First-principles data

short-circuited TiN(111)/wz-Al$_{0.67}$Sc$_{0.33}$N(0001)/TiN(111) heterostructure with each electrode terminated by its Ti plane, 8 cation planes thick, ordered alloy with zigzag chains of the rarer cation, rock-salt TiN strained to fit the film, single domain, with Si in place of all the outermost cations at its top interface, polarized away from the top interface | r2SCAN+rVV10 (remark: not checked against measurements; the electrode is strained by up to 5.6%; an interface reacted; carriers spilled into the film in r2SCAN+rVV10, so barriers and fields reflect a pinned band edge, not the interface) | out-of-plane polarization P$_{z}$ of the film's central structure, evaluated at zero field with the nonpolar layered hexagonal phase as the reference: 117.9 μC/cm² | displacement field D in the middle of the film: 124.7 μC/cm²